Computed values

Formula; Space group; System; Theory; Result
tetragonal lanthanum orthovanadate(100) slab; No. 125; 8.6 Å film; HISS; ionization energy 8.65 eV
Pd7PbAs2; Fmmm; -; PBEsol; "lattice constant a 5.700 Å; lattice constant b 5.702 Å; lattice constant c 20.23 Å; density 11.14 g/cm³; mean distance to the nearest neighbour 2.559 Å; mean distance from Pb to its 12 nearest neighbours 2.886 Å"